First-principles data

TiInO₃ in #2, statistically disordered mixed crystal; hybrid DFT (HSE06); calculated band gap: 1.3 eV
Cd0.886Mg0.114Te in F-43m, random alloy; hybrid DFT (HSE06); calculated band gap: 1.8 eV
Ba₀.₁Ca₀.₉WO₄ in #88, statistically disordered mixed crystal; hybrid DFT (HSE06); calculated band gap: 5.8 eV
MgZnSe (Mg content 62.5%) in #186, statistically disordered mixed crystal; hybrid DFT (HSE06); calculated band gap: 3.2 eV
VFeP in Pnma; DFT (r2SCAN); calculated band gap: 0.0 eV
GdV₀.₆₂₅Al₀.₃₇₅O₃ in #62, statistically disordered mixed crystal; hybrid DFT (HSE06); calculated band gap: 2.5 eV
ZnSn(Sb₀.₂₅P₀.₇₅)₂ in #122, statistically disordered mixed crystal; hybrid DFT (HSE06); calculated band gap: 1.1 eV
Cd₀.₆₂₅V₀.₃₇₅S in #186, statistically disordered mixed crystal; hybrid DFT (HSE06); calculated band gap: 1.0 eV